Calculated properties

r²SCAN with HSE06 band edges gives a Sm dopant on a Zn site in ordered ZnSe<sub>0.25</sub>S<sub>0.75</sub> in No. 215 (at the allowed chemical potentials that minimize its formation energy) a formation energy with Fermi level in mid gap of 1.33 eV.

r²SCAN with HSE06 band edges predicts that an Au-on-Ba antisite defect in Au2 Ba1 O4 in No. 88 (μ<sub>i</sub> fixed by the host's decomposition phases) (remark: further charges may be stable) has a formation energy with Fermi level in mid gap of 3.81 eV.

r²SCAN with HSE06 band edges gives a missing O atom in O8 Sr1 Te3 in No. 84 (Wyckoff position 8k (0.19, 0.59, 0.19), at the defect's most favourable chemical potential limit) (remark: further charges may be stable) a formation energy with Fermi level in mid gap of 0.84 eV.

r²SCAN with HSE06 band edges predicts that Mg vacancy in Mg2SeS in R-3m (in the growth that favours it most) has a formation energy with Fermi level in mid gap of 0.08 eV.

r²SCAN with HSE06 band edges gives a P-on-Sn antisite defect in Be1 P2 Sn1 in No. 122 (at the allowed chemical potentials that minimize its formation energy) a formation energy with Fermi level in mid gap of 1.17 eV.

r²SCAN+rVV10 with HSE06 band edges gives Se vacancy in W3Te2Se4 in P-6m2 (site 2g at 0 0 0.25, in the growth that favours it most) (remark: further charges may be stable) a formation energy with Fermi level in mid gap of 2.66 eV.

r²SCAN with HSE06 band edges gives a missing O atom in In6 O12 W1 in No. 148 (18f (0.02, 0.18, 0.88), growth conditions giving the lowest defect formation energy) (remark: further charges may be stable) a formation energy with Fermi level in mid gap of -0.88 eV.

r²SCAN with HSE06 band edges gives an interstitial H atom in C3 In2 N6 in No. 167 (at the allowed chemical potentials that minimize its formation energy) a formation energy with Fermi level in mid gap of 0.71 eV.

r²SCAN with HSE06 band edges gives a Sc self-interstitial in O8 Sc1 Se2 V1 in No. 14 (at the allowed chemical potentials that minimize its formation energy) (remark: further charges may be stable) a formation energy with Fermi level in mid gap of 3.69 eV.

r²SCAN+rVV10 with HSE06 band edges predicts that V on Zn's site in Zn2TeSe in P3m1 (site 1b at 1/3 2/3 0.47, in the growth that favours it most) has a formation energy with Fermi level in mid gap of 1.34 eV.

r²SCAN+rVV10 with HSE06 band edges predicts that a Ga-on-Al antisite defect in ordered AgGa<sub>0.5</sub>Al<sub>0.5</sub>Se<sub>2</sub> in No. 82 (at the allowed chemical potentials that minimize its formation energy) has a formation energy with Fermi level in mid gap of 0.01 eV.

r²SCAN with HSE06 band edges gives a N dopant on a S site in Be1 Cd1 S2 in No. 122 (at the allowed chemical potentials that minimize its formation energy) a formation energy with Fermi level in mid gap of 2.00 eV.

r²SCAN+rVV10 with HSE06 band edges gives a missing S atom in Cd1 Cu2 S2 Sn1 Te2 in No. 42 (at the allowed chemical potentials that minimize its formation energy) (remark: further charges may be stable) a formation energy with Fermi level in mid gap of 1.15 eV.

r²SCAN+rVV10 with HSE06 band edges gives a missing Te atom in Ag2 Sn1 Te4 Zn1 in No. 82 (at the allowed chemical potentials that minimize its formation energy) (remark: further charges may be stable) a formation energy with Fermi level in mid gap of 1.65 eV.

r²SCAN with HSE06 band edges gives P vacancy in Ca3AlP3 in Pnma (site 4c at 0.24 0.25 0.63, in the growth that favours it most) (remark: further charges may be stable) a formation energy with Fermi level in mid gap of 0.69 eV.

r²SCAN with HSE06 band edges predicts that an interstitial Cu atom in In3 O4 P1 in No. 173 (at the allowed chemical potentials that minimize its formation energy) has a formation energy with Fermi level in mid gap of 1.13 eV.

r²SCAN with HSE06 band edges gives a Tb dopant on a Ge site in alpha-PbO2-type GeO<sub>2</sub> (at the allowed chemical potentials that minimize its formation energy) (remark: further charges may be stable) a formation energy with Fermi level in mid gap of 4.03 eV.

r²SCAN with HSE06 band edges predicts that a Si dopant on an Al site in Al1 Ir1 Mg1 Ti1 in No. 216 (at the allowed chemical potentials that minimize its formation energy) has a formation energy with Fermi level in mid gap of 0.92 eV.

r²SCAN with HSE06 band edges gives Cr on Sn's site in BeSnAsP in I212121 (in the growth that favours it most) (remark: further charges may be stable) a formation energy with Fermi level in mid gap of 1.37 eV.

r²SCAN+rVV10 with HSE06 band edges predicts that a F dopant on a Se site in Cd1 Cu2 Se2 Si1 Te2 in No. 42 (at the allowed chemical potentials that minimize its formation energy) has a formation energy with Fermi level in mid gap of 1.75 eV.

r²SCAN with HSE06 band edges gives an In dopant on an Y site in cubic Y<sub>2</sub>O<sub>3</sub> in No. 206 (8a site (0, 0, 0), most favorable growth conditions for the defect) a formation energy with Fermi level in mid gap of 0.37 eV.

r²SCAN with HSE06 band edges predicts that an interstitial H atom in Cs1 F6 Sb1 in No. 148 (at the allowed chemical potentials that minimize its formation energy) (remark: further charges may be stable) has a formation energy with Fermi level in mid gap of 0.37 eV.

r²SCAN with HSE06 band edges gives a C dopant on an As site in chalcopyrite ZnSiAs<sub>2</sub> (at the allowed chemical potentials that minimize its formation energy) a formation energy with Fermi level in mid gap of 1.60 eV.

r²SCAN with HSE06 band edges predicts that Li vacancy in Li2CdSiS4 in Pmn21 (in the growth that favours it most) (remark: further charges may be stable) has a formation energy with Fermi level in mid gap of 0.35 eV.